| formula | symmetry | case | method | remark | result |
|---|---|---|---|---|---|
| Si8Ge5Sn3 | P1 | neutral Ge vacancy (site 2 of 5), 32-atom cell | PBEsol | - | density of states within about 0.4 eV of the Fermi level 0.197 states/eV per atom |
| Mn3Ga4(0001) | R-3m | d_slab = 19.5 Å | r2SCAN | - | net magnetic moment 1.15 μB/atom |
| TaW4Si10 | I4/mmm | - | r2SCAN+SOC | - | density of states within about 0.4 eV of the Fermi level 0.161 states/eV per atom |
| YAuAgGa | Imm2 | - | SOGGA | - | volume 18.7 Å³/atom |
| V4Pt5Au | P4/mmm | (110) surface, 7.6 Å film | vdW-DF3-opt2 | - | work function 5.17 eV |
| Pd2Cu7Sn3 | Imm2 | - | PBEsol | - | formation energy -0.14 eV/atom |
| MoAl5 | R-3c | Ga replacing Al (next to 9 Al and 3 Mo), site fraction 1/40 | r2SCAN | - | density of states within about 0.4 eV of the Fermi level 0.243 states/eV per atom |
| molybdenum diphosphide (MoP2) | Cmc2_1 | (100) surface plane, d_slab = 6.2 Å | LDA | doubtful: it includes the strain energy of another functional's geometry | surface energy 2.70 J/m2 |
| ZrCuGe | I4/mmm | In substituting for Ge, 1 in 10 | PBEsol | - | substitution energy 1.74 eV |
| Ba4Mg2AsO5 | C2 | close dopant pair | LDA | doubtful: it includes the strain energy of another functional's geometry | interaction energy of the pair (negative for attraction) -3.755 eV |
| LaZrTe3 | C2/m | - | r2SCAN | - | density of states within about 0.4 eV of the Fermi level 0.526 states/eV per atom |
| SnSi3 | P-4m2 | - | LDA | - | calculated widest gap near the Fermi level 0.229 eV; calculated gap between filled and empty levels 0.229 eV |